| crystal | space group | theory | relative energy E_rel (reference: Imm2 structure) [meV per atom] |
|---|---|---|---|
| zinc-blende GeSn | - | MACE-MPA-0 (machine-learned potential) | -33.37 |
| NaLaZr2O6 | Fm-3m | DFT (PBE) | 122.4 |